First-principles data

Pd5Ni7 (C2/m, #12) by MEAM (force field) → bulk modulus 187 GPa
Sc4GeS3 (I4/mmm, #139) by DFT (PBEsol) → bulk modulus 101 GPa
Ni6Zn2Ge (P-62m, #189) by PET-OMat-S (machine-learned potential) → bulk modulus 166 GPa
ScSbS2 (C2/c, #15) by PET-OMAD-S (machine-learned potential) → bulk modulus 61 GPa
SrCu3 (P6_3/mmc, #194) by DFT (PBEsol) → bulk modulus 62 GPa
SnSi6C (Cm, #8) by PET-OMat-S (machine-learned potential) → bulk modulus 90 GPa
CrIr2 (P-62m, #189) by DFT (PBEsol) → bulk modulus 352 GPa
SrFe2O6 (P-31m, #162) by PET-OMat-S (machine-learned potential) → bulk modulus 94 GPa
BrI (Cmcm, #63) by PET-MAD-S 1.6+D3(BJ) (machine-learned potential) → bulk modulus 11 GPa
Ba3Al2Ge2 (Immm) by DFT (PBEsol) → bulk modulus 36 GPa
RbNa2As (Pmmn, #59) by DFT (PBEsol) → bulk modulus 16 GPa
Ca2H3F (Pmc2_1, #26) by SevenNet-l3i5+D3(BJ) (machine-learned potential) → bulk modulus 55 GPa
Ca3MgTi4O12 (Pm, #6) by rigid-ion Morse (force field) → bulk modulus 182 GPa
Zr4Ni8AlGaSb2 (C2/m, #12) by SevenNet-l3i5 (machine-learned potential) → bulk modulus 147 GPa
Hf4PtS10 (C2/m, #12) by rVV10 → bulk modulus 39 GPa
Cs2Mg2KTlTe4 (Cm, #8) by PET-OMAD-S (machine-learned potential) → bulk modulus 13 GPa